| formula | space group | system | theory | remark | Voronoi atomic spin population ρ [electrons] |
|---|---|---|---|---|---|
| 4H-SiC | P63mc | P on Si's site next to interstitial O, 4H polytype, charge 0, spin 1/2, on the hexagonal site of Si, about Cs symmetry, nucleus: P with 1 O at 1.59 Å and 3 C at 1.81 to 1.83 Å, part of the defect and with the most spin | PBEsol on HSE06 geometries | this charge is never the stable one | 0.256 |
| Si | - | nearest-neighbor B_Si–Au_Si pair, charge +1, spin 1/2, about C3v symmetry, nucleus: Au with 1 B at 2.23 Å and 3 Si at 2.51 Å, part of the defect, 2.23 Å from the atom with the most spin | PBEsol on HSE06 geometries | sensitive to the k-mesh | 0.104 |
| ferroelectric orthorhombic HfO₂ | - | Hᵢ, charge 0, spin 1/2, about C1 symmetry, nucleus: Hf with 7 O at 2.05 to 2.22 Å, 4.6 Å from the atom with the most spin | DD-PBE0 on HSE06 geometries | this charge is never the stable one; the electron may be partly the host's own | 0.014 |
| β-Si3N4 | P63/m | P on Si's site, charge -2, spin 1/2, about C1 symmetry, nucleus: Si with 4 N at 1.73 to 1.74 Å, 5.55 Å from the atom with the most spin | DD-PBE0 on HSE06 geometries | this charge is never the stable one | 0.001 |